| Compound | Space group | System | Theory | Remark | Heat of formation [eV per atom] |
|---|---|---|---|---|---|
| Sb₂SSeTe | P2₁/m | - | r²SCAN+D3(BJ) | - | -0.23 |
| ZrPdAs₂ | P4/nmm | - | rVV10 | doubtful: it includes the strain energy of another functional's geometry | -0.60 |
| Cu₈P | I4/mmm | - | DFT-HSE06 | doubtful: it includes the strain energy of another functional's geometry | 0.00 |
| TaBa₂S₂Se₂ | I4/mmm | - | DFT-HSE06 | doubtful: it includes the strain energy of another functional's geometry | -1.77 |
| SnInSe₃ | P3̄1m | - | mBEEF | doubtful: it includes the strain energy of another functional's geometry | -0.36 |
| InSeO₃F | P1̄ | - | DFT-r2SCAN | doubtful: it includes the strain energy of another functional's geometry | -1.59 |
| Ge2SSe | P21/c | sheet, 1 layer | DFT-HSE06 | doubtful: it includes the strain energy of another functional's geometry | -0.16 |
| Cs2SeTeS | Cc | - | DFT-r2SCAN | - | -0.93 |
| In₄As₃PS₄ | Cm | - | DFT-r2SCAN | - | -0.43 |
| AgNi₂Co₃ | P6̄m2 | - | DFT-r2SCAN | - | 0.15 |
| Al₅NiPt₂CuCo | Amm2 | - | DFT-HSE06 | - | -0.75 |
| Ga₃MnY₂ | P6₃/mmc | - | r²SCAN+rVV10 | doubtful: it includes the strain energy of another functional's geometry | -0.62 |
| InMoO₄ | Cmmm | - | rVV10 | doubtful: it includes the strain energy of another functional's geometry | -1.92 |
| Sn₃ZnPd₄La₄ | Pm | - | SOGGA | doubtful: it includes the strain energy of another functional's geometry | -0.85 |
| ZnLiLa₂Cd₈ | Pmm2 | - | DFT-PBEsol | - | -0.24 |
| Al₂Ga₃N₃As₂ | R3m | - | rev-vdW-DF2 | doubtful: it includes the strain energy of another functional's geometry | -0.38 |
| Ga₇AlIn₂Au₆Ca₄ | I4̄2m | - | DFT-r2SCAN | - | -0.59 |
| ScGeBiTe4 | R3m | sheet, 1 layer | DFT-HSE06 | doubtful: it includes the strain energy of another functional's geometry | -0.58 |
| CdSrBaAs₂ | Cmc2₁ | - | PET-OMat-S (machine-learned potential) | - | -0.96 |
| SnAu₂BaS₄ | I222 | - | DFT-PBEsol | - | -0.76 |
| InZrSeS | R3m | - | DFT-PBEsol | - | -1.09 |
| Cu₅Co₂ | I4/mmm | - | r²SCAN+rVV10 | doubtful: it includes the strain energy of another functional's geometry | 0.05 |
| Al₇Ni₄CoPt₂ | Pm | - | BEEF-vdW | - | -0.72 |
| W₃SeS₄Te | Cm | - | PET-OMat-S+D3(BJ) (machine-learned potential) | - | -0.73 |